Compound, Case, Method, Remark, Result
monolayer NbOBr2 (NbOI2 type), "at +2% strain along the metal-oxygen chain axis with the other axis held, in a form with the cell's two metals shifted opposite ways, on the polar form's lattice", r2SCAN+rVV10, not checked against measurements, relative energy vs. the polar state 15.89 meV per 8-atom cell
"NbOI2-type monolayer of NbOClBr (Cl above, Br below)", "lowest form kept from a search in a 1×1 cell, on the polar form's lattice, space group P2", r2SCAN+rVV10, "not checked against measurements; only roughly relaxed, and may have returned to the polar or another known form", relative energy vs. the polar state 8 meV per 8-atom cell; magnitude of the electrostatic potential drop across it 0.44 V; separation of the two outermost atomic planes 4.06 Å
monolayer TiOCl2 (NbOI2 type), "in a form with the cell's two metals shifted opposite ways, on the polar form's lattice", GGA-PBEsol, not checked against measurements, relative energy vs. the polar state 2.68 meV per 8-atom cell
an NbOI2-type monolayer of TaOI2, "in a form with no polar shift, on the polar form's lattice", GGA-PBEsol, not checked against measurements; it has no polar well, relative energy vs. the polar state 0.0 meV per 8-atom cell
monolayer TiOBr2 (NbOI2 type), "in a form that is antipolar, with alternate rows of cells reversed, on the polar form's lattice", GGA-PBEsol, not checked against measurements, relative energy vs. the polar state 1.9 meV per 8-atom cell
"NbOI2-type monolayer of TaOFCl (F above, Cl below)", "in a form with no polar shift, on its own relaxed lattice", r2SCAN+rVV10, not checked against measurements; it has no polar well, relative energy vs. the polar state 0.0 meV per 8-atom cell
monolayer NbOCl2 (NbOI2 type), "at +4% strain along the halogen-bridged axis with the other axis held, in a form with the cell's two metals shifted opposite ways, on the polar form's lattice", r2SCAN+rVV10, not checked against measurements, relative energy vs. the polar state 5.75 meV per 8-atom cell